{"compound": "corundum (Al2O3)", "system": "C–C complex (C_O–C_O), charge +1, spin 1/2, about C1 symmetry, nucleus: C with 1 C at 1.32 Å and 3 Al at 2.04 to 2.10 Å, part of the defect, 1.32 Å from the atom with the most spin", "method": "HSE", "principal ¹³C hyperfine coupling constant of smallest magnitude [MHz]": -34.5, "A(¹³C) principal value (second largest in magnitude) [MHz]": -39.8, "A(¹³C) principal value (largest in magnitude) [MHz]": 53.6, "core-polarization contribution to the ¹³C isotropic hyperfine coupling constant [MHz]": -31.1}
{"compound": "HCOOH(ads) → COOH(ads) + H(ads) on Ru(0001) at a Cl precoverage of 5.9 nm⁻²", "system": "1.02 nm² cell", "method": "harmonic transition-state theory on optB88-vdW//rev-vdW-DF2", "remark": "the same calculation in rev-vdW-DF2 missed its lab check on clean surfaces' barriers; any barrier to entering the layer is left out", "log10 of the probability of reaction per impinging gas molecule at 300 °C, provided the layer does not block it": -3.2}
{"compound": "Mo(CO) adsorbed on Mo/Si-terminated tetragonal MoSi2(110)", "method": "r2SCAN+rVV10//rev-vdW-DF2", "remark": "the same calculation in rev-vdW-DF2 missed its lab check; some starts fell apart, so it may be short-lived", "formation energy relative to Mo(s), CH4(g), H2O(g) and H2(g) [eV]": 3.01}
{"compound": "a Ga dangling bond (backed by three N) with added SH near the interface of SiO2 on the polar faces of GaN", "system": "0.7 Å into the GaN from interface 1, the Ga face, (0001), of GaN against SiO2", "method": "HSE", "remark": "one site in one model; the site was built around H, so may be tight; a lower structure may be missing; the passivant also bonds to other atoms; its depth differs with its charge; not checked against measurements", "E_b (positive if bound) relative to an isolated SH radical at fixed charge 0 [eV]": 3.00, "SH binding energy vs. the free radical, positive when bound, E_F at GaN mid-gap [eV]": 1.60, "binding energy (positive if bound) relative to a free SH radical, Fermi level at the CBM of GaN [eV]": 3.00}
{"compound": "loss of one H atom from adsorbed CH2CHCHCH2 to the surface, forming CH2CHCHCH* and H*, on Al-terminated Ni2Al3(10-11)", "method": "harmonic transition-state theory on r2SCAN+rVV10//rev-vdW-DF2", "remark": "the same calculation in rev-vdW-DF2 missed its lab check on barriers", "log₁₀ of the forward rate constant k_f (s⁻¹) at 200 °C": -6.2, "log₁₀ of the forward rate constant k_f (s⁻¹) at 300 °C": -2.8, "log₁₀ of the forward rate constant k_f (s⁻¹) at 400 °C": -0.4, "log₁₀(k_−1/s⁻¹), reverse step, per site with θ = 1 for each reacting adsorbate, T = 300 °C": 0.2, "base-10 logarithm of the reactive sticking coefficient at 300 °C": 0.0}
{"compound": "non-crystalline In–Ga–Zn oxide with [In]:[Ga]:[Zn] = 3:1:1", "system": "O atom (bonded to 3 In; 2.68 Å from the defect) at an O vacancy holding one H (charge +1; as H on metal; the missing O was bonded to 4 In; nearest metals In at 2.1 Å, In at 2.3 Å, In at 2.3 Å, In at 2.5 Å and In at 3.1 Å)", "method": "LAK on r2SCAN geometries", "remark": "such values missed their lab check; a learned potential made the glass", "C_Q(¹⁷O) [MHz]": 5.42}
{"compound": "reaction MoCp2Cl2* → Mo(cyclo[CCHCHCHCH])CpCl2* + H* on Mo(110) precovered with 11.4 Si per nm²", "system": "1.75 nm² cell", "method": "r2SCAN+rVV10//rev-vdW-DF2", "remark": "the same calculation in rev-vdW-DF2 missed its lab check on clean surfaces' barriers; the surface itself rearranges", "barrier height from the adsorbed reactant to the transition state [eV]": 1.21, "energy of the activated complex relative to the reactant in the gas phase [eV]": -0.27}
{"compound": "Mg at the Σ7 (321)[-111] symmetric tilt grain boundary in fcc Rh", "system": "substituting for Rh 1.9 Å from the boundary plane, one solute atom per 0.81 nm²", "method": "r²SCAN", "remark": "this method missed its lab check", "dopant or impurity segregation energy, bulk Rh substitutional site as zero (negative if trapped) [eV]": -0.18}
{"compound": "Ge-doped antipolar orthorhombic Pbca Hf0.75Zr0.25O2 with 6.25% of the cation sites occupied by Ge", "system": "stress-free, one quasi-random Hf23Zr7Ge2O64 cell", "method": "r2SCAN+rVV10", "average Bader charge per Ge atom [e]": 2.49, "average Bader charge per Hf atom [e]": 2.73, "average Bader charge per Zr atom [e]": 2.69, "average Bader charge per O atom [e]": -1.35}
{"compound": "AlN(10-10) terminated by one NH2 per top Al and one H per top N, after NH2→Br substitution of 6.5 per nm²", "system": "removal of one surface atom as AlBr3(g), 0.93 nm² cell", "method": "rev-vdW-DF2//r2SCAN+rVV10", "remark": "not checked against measurements; an upper bound", "lowest removal energy found among the sites, with any ligands supplied by the surface [eV]": 4.18}
{"compound": "galena (PbS)", "space_group": "Fm-3m, No. 225", "system": "Ge-for-Pb substitution", "method": "DD-RSH-CAM", "Ge–S nearest-neighbour bond length for charge 0 [Å]": 2.49, "off-centre displacement of the Ge atom at charge 0 [Å]": 0.32}
{"compound": "near-interface In vacancy in Al2O3/In0.5Ga0.5As(110)", "system": "2.6 Å into the In0.5Ga0.5As from interface 2, the lower (110) face of In0.5Ga0.5As against Al2O3, at a site bonded to 4 As", "method": "HISS", "remark": "one site in one model; one charge is only metastable; includes a wider rearrangement of the stack; the defect moves or rebonds away from this site; not converged with the cell's size; a charge may be bound only by the small cell; an unsure charge correction; the same calculation in HSE06 missed its lab check", "-1/-3 trap level above the In0.5Ga0.5As valence band edge [eV]": 0.97}
{"compound": "non-crystalline In–Ga–Zn oxide with [In]:[Ga]:[Zn] = 2:1:3", "system": "O atom (bonded to 2 In and 1 Zn at 1.92 to 2.11 Å), defect-free, quenched sample 3", "method": "HSE06 on r2SCAN geometries", "remark": "such values missed their lab check; a learned potential made the glass", "C_Q(¹⁷O) [MHz]": 5.82}
{"compound": "Cl occupying the oxygen site in a-InGaZnO4 cooled from the melt at 3 K/ps", "system": "mean over sites", "method": "DD-PBE0", "remark": "a learned potential made the glass; not checked against measurements; a lower hop is often missed; one hop doesn't show how mobile it is; the sites that gave a value needn't be typical", "lowest barrier to a single site-to-site hop of Cl, q = +1 [eV]": 2.20}
{"compound": "reaction Cu(hfac)(cod)* → Cu(hfac)* + cod* on Al-terminated θ-CuAl2(001) precovered with 15.9 Al per nm²", "system": "1.83 nm² cell, cod: 1,5-cyclooctadiene, hfac: hexafluoroacetylacetonate", "method": "rev-vdW-DF2", "remark": "this method missed its lab check on clean surfaces' barriers; the saddle has no imaginary mode on a rigid slab; the surface itself rearranges", "energy of the activated complex relative to the reactant in the gas phase [eV]": -2.36}
{"compound": "4H-SiC", "space_group": "P6_3mc, No. 186", "system": "Be–F complex (Be_Si–F_i), in its lowest form at each charge", "method": "HSE", "remark": "not checked against measurements", "lowest principal elastic dipole moment at charge 0 (positive sign: defect expands the lattice) [eV]": 5.2, "middle principal value of the elastic dipole tensor P_ij at q = 0 (positive = expands the crystal) [eV]": 10.4, "largest principal value of the elastic dipole tensor in charge state 0 (positive for lattice expansion) [eV]": 22.6}
{"compound": "V_O with NH added, near the amorphous HfO2/amorphous In2O3 interface", "system": "0.0 Å into the amorphous HfO2 from interface 1", "method": "HSE", "remark": "one site in one model; a metastable level; the glass itself may hold the carrier; the passivant doesn't stay bonded at the defect; the defect moves or rebonds away from this site; a nearby site is lower; a lower state of another sort isn't counted; includes a wider rearrangement of the stack; its depth differs with its charge; this method missed its lab check", "defect level (+4/+3) above E_V of a-In2O3 [eV]": 1.17}
{"compound": "CH3CHCHC(CH3)O adsorbed on Al-terminated NiAl(100)", "method": "rev-vdW-DF2", "zero-point energy change on adsorption (ΔZPE) [eV]": 0.02, "q_Bader(ads) [e]": -1.62, "ΔWF on adsorption, 1.0 nm² per adsorbate [eV]": -0.44, "highest-frequency harmonic mode of the adsorbate [cm⁻¹]": 3026}
{"compound": "β-phase Si3N4 (0001) surface functionalized with fluorine at 6.0 atoms/nm² and NH at 6.0 groups/nm²", "system": "etch step (*N)2SiF2 + HCl(g) → (*N)SiClF2 + *NH (HCl breaking the Si-N back bond; once the site has reacted with 1 HF; the site also has a dative bond to *NH2), 1.50 nm² cell", "method": "HSE06-D3(BJ)//r2SCAN+rVV10", "remark": "one edge is a state of the slab's back", "calculated thin-slab energy gap before the reaction step, taking surface states into account [eV]": 5.00, "position of the slab's highest filled level prior to reaction, with the vacuum level set to zero [eV]": -7.13, "LUMO level of the slab before the etch step (E_vac = 0) [eV]": -2.13, "calculated electronic gap of the thin slab model at the TS geometry, counting surface states [eV]": 5.01}
{"compound": "the gas-phase reaction MoCp2 + Si(NH2)(OSiH3)3 → MoH(NHSi(OSiH3)3)Cp2", "system": "second reactant: a molecular model of an amino group on oxide; surface modeled: silicon oxynitride", "method": "PW6B95-D3(BJ)//ωB97X-D3(BJ)", "remark": "not checked against measurements", "enthalpy barrier at 298 K with respect to the free reactants on the singlet potential energy surface [kJ/mol]": 19.4}
{"compound": "amorphous In-Zn oxide (In:Zn = 5:1)", "system": "In atom (bonded to 5 O at 2.08 to 2.24 Å), defect-free, quenched sample 5", "method": "HSE06 on r2SCAN geometries", "remark": "such values missed their lab check, which had only other elements; a learned potential made the glass", "¹¹⁵In nuclear quadrupole coupling constant (C_Q) [MHz]": 211}
{"compound": "Si(100)-(2×1), with one F on each dimer atom", "system": "surface Si atom (bonded to H and 3 Si; 1.5 Å below the adsorbate-free surface's top heavy atom) beside reacted SiH3(NiPr2) (split into C6H16FNSi (with F from the slab, with no bond to the surface) and H (on Si)), coverage 0.85 per nm²", "method": "PBEsol ΔSCF on r2SCAN+rVV10 geometries", "remark": "its lab check passed, but had no case like this; other products may be lower; less sure, as electrons probably drifted into a level that the hole pulls down", "Si 2p3/2 core ionization energy (relative to the vacuum level of the surface with no adsorbate, calibrated using one experimental peak) [eV]": 105.72, "Si 2p3/2 CLS relative to the substrate component [eV]": 0.08}
{"compound": "amorphous indium gallium oxide with an atomic In:Ga ratio of 1:5", "system": "Ga atom (bonded to 4 O; 3.60 Å from the defect) at interstitial H (charge +1; as a hydroxyl; nearest metals Ga at 2.4 Å, Ga at 2.5 Å, Ga at 2.7 Å, Ga at 2.7 Å and In at 3.5 Å)", "method": "HSE06 on r2SCAN geometries", "remark": "such values missed their lab check; a learned potential made the glass; includes a lasting rearrangement of the glass", "⁷¹Ga C_Q [MHz]": 22.4}
{"compound": "a single Zr adatom at a close-packed step of Ta(110)", "method": "RPBE", "remark": "the same calculation in r2SCAN+rVV10 missed its lab check on metal adatoms", "E_ads(step foot) relative to the gas-phase atom (negative = exothermic) [eV]": -6.222}
{"compound": "gas-phase abstraction Cu(N,N'-diisopropylacetamidinate) + NH2 → Cu(CH3CH(CH3)NC(CH2)NCH(CH3)CH3) + NH3", "system": "iPr-amd: N,N'-diisopropylacetamidinate", "method": "transition-state theory with Eckart tunneling on ωB97M-V//ωB97X-D3(BJ)", "remark": "not checked against measurements; overstated, as the saddle lies below the reactants; the pair may be trapped as a complex", "log10 of the per-collision reaction probability at 100 °C in the high-pressure limit": -5.7, "log10 of the per-collision reaction probability at 200 °C in the high-pressure limit": -5.7, "log10 of the per-collision reaction probability at 300 °C in the high-pressure limit": -5.7, "log10 of the per-collision reaction probability at 400 °C in the high-pressure limit": -5.6}
{"compound": "InP", "space_group": "F-43m", "system": "ordered alloy with Be on 1 of 8 In sites, neutral In7BeP8 cell of symmetry F-43m, in tension along [111], other stresses relaxed", "method": "r²SCAN", "ΔV/V_0 at 20.6% tensile strain [%]": 14.4, "ΔV/V_0 at 21.2% tensile strain [%]": 15.2, "ΔV/V_0 at 22.5% tensile strain [%]": 17.0}
{"compound": "non-crystalline In–Ga–Zn oxide with [In]:[Ga]:[Zn] = 2:3:1", "system": "O atom (bonded to 3 In and 1 Zn at 2.01 to 2.17 Å), defect-free, quenched sample 5", "method": "HSE06 on r2SCAN geometries", "remark": "such values missed their lab check; a learned potential made the glass", "C_Q(¹⁷O) [MHz]": 0.93}
{"compound": "polar orthorhombic (Pca21) ZrO2 with Ge on 3.12% of the cation sites and Ce on 3.12% of the cation sites", "system": "stress-free, one quasi-random Zr30GeCeO64 cell", "method": "r²SCAN", "remark": "not checked against measurements", "Hill average of the bulk modulus, K_H [GPa]": 195, "polycrystalline shear modulus in the Hill approximation [GPa]": 97}
{"compound": "breaking of the Si-N bond by H2PO4⁻(aq) in SiN_x modeled as the cluster Si(OH)3-NHSi(OH)3", "system": "3 further explicit waters, etchant at 1 mol/L, associative path", "method": "PBE0-D3(BJ)/SMD//B3LYP-D4", "remark": "this method missed its lab check; ωB97M-V's Si-N barriers are far below those from measured etch rates", "Gibbs free energy of activation ΔG‡ at 25 °C for the greatest climb from the reactants or any previously reached minimum [kJ/mol]": 60.9, "log₁₀(k_TST/s⁻¹) per bond (25 °C, [etchant] = 1 M)": 2.1}
{"compound": "amorphous InGa3Zn2O8 with an amorphous Al2O3 overlayer", "system": "O atom (bonded to 3 Al at 1.79 to 1.97 Å; 3.6 Å from the defect's centre; 2.5 Å into the amorphous Al2O3 from the interface) at an O vacancy with added 2 H (charge +2; 0.1 Å into the amorphous Al2O3 from the interface) in a stack", "method": "r2SCAN ΔSCF on HSE06 geometries", "remark": "atoms' shifts narrowly missed their lab check; one small model of the interface; includes a wider rearrangement of the stack", "O 1s core-level shift with respect to the mean binding energy in the interior of a-Al2O3 without the defect [eV]": 0.46}
{"compound": "non-crystalline In–Ga–Zn oxide with [In]:[Ga]:[Zn] = 1:4:1", "system": "O atom (bonded to 1 Ga and 2 Zn at 1.90 to 1.98 Å), defect-free, quenched sample 3", "method": "r²SCAN", "remark": "such values missed their lab check; a learned potential made the glass", "C_Q(¹⁷O) [MHz]": 3.68, "electric field gradient asymmetry parameter": 0.69}
{"compound": "the reactant complex of the gas-phase abstraction IrH(CO)4 + NH2 → Ir(CO)4 + NH3", "system": "doublet", "method": "PBE0-D3(BJ)//ωB97X-D3(BJ)", "remark": "not checked against measurements; strong spin-orbit coupling is left out", "H(298 K) − ΣH(free reactants, 298 K) [kJ/mol]": -7.4}